DFT results

Calculations on F-decorated O vacancy near the interface of amorphous Al2O3 on amorphous SiO2 (1.7 Å into the amorphous SiO2 from interface 1) with DFT-r2SCAN (remark: one site in one model; one charge is only metastable; the same calculation in HSE06 missed its lab check) yield a thermodynamic charge-state transition energy (+1/0) measured from the valence band top of amorphous Al2O3 of 4.96 eV.
With DFT-HSE06, we obtain for an O vacancy near the amorphous Al2O3/β-Ga2O3(-201) interface (3.7 Å into the amorphous Al2O3 from interface 1, at a site bonded to 3 Al) (remark: one site in one model; one charge is only metastable; a lower structure may be missing; this method missed its lab check) a thermodynamic charge-state transition energy (+2/0) measured from the valence band top of amorphous Al2O3 of 3.53 eV and an energy from the +2/0 transition level up to the amorphous Al2O3 CBM of 1.91 eV.
With HSE06+D3(BJ), we obtain for interstitial H near the interface of amorphous Al2O3 on SnO(001) (0.2 Å into the SnO from interface 1, bonded to 1 O at charge +1, bonded to 1 Sn at charge -1) (remark: one site in one model; one charge is only metastable; this method missed its lab check) a thermodynamic charge-state transition energy (+1/-1) measured from the valence band top of amorphous Al2O3 of 3.65 eV, an energy from the +1/-1 transition level up to the amorphous Al2O3 CBM of 1.79 eV, a trap energy ET − EV for the 0/-1 transition, with respect to the SnO valence band of -0.43 eV, a (0/-1) charge transition level below the CBM of SnO of 0.68 eV, a thermodynamic charge-state transition energy (0/-1) measured from the valence band top of amorphous Al2O3 of 2.56 eV and an energy from the 0/-1 transition level up to the amorphous Al2O3 CBM of 2.88 eV.
Calculations on a near-interface V_Ga at Al2O3/In0.5Ga0.5As(110) (1.0 Å into the In0.5Ga0.5As from interface 1, the upper (110) face of In0.5Ga0.5As against Al2O3, at a site bonded to 3 As + 1 O) with DFT-HSE06 (remark: one site in one model; one charge is only metastable; includes a wider rearrangement of the stack; not converged with the cell's size; this method missed its lab check) yield a thermodynamic charge-state transition energy (-1/-3) measured from the valence band top of amorphous Al2O3 of 5.04 eV and an energy from the -1/-3 transition level up to the amorphous Al2O3 CBM of 0.40 eV.